compound	symmetry	functional	elastic stiffness c44 [GPa]	Voigt-Reuss-Hill Poisson ratio ν_VRH	polycrystalline longitudinal sound velocity [km s⁻¹]	aggregate shear-wave velocity V_S [km s⁻¹]	θ_D from elastic constants [K]
YTi2Al4	I4/mmm	MACE-MPA-0 (machine-learned potential)	57.10	0.239	6.526	3.820	479.0
tetragonal Ag1 Ga2 Mo1	No. 123	PET-OMAD-S (machine-learned potential)	85.12	0.318	4.904	2.534	341.8
tetragonal Ag1 Cs5 O2 Te1	No. 123	GAM	4.82	0.329	2.408	1.217	116.0
tetragonal Ag1 Pd1 Pt1 Si1	No. 99	PET-OMat-S (machine-learned potential)	40.98	0.387	3.943	1.692	229.0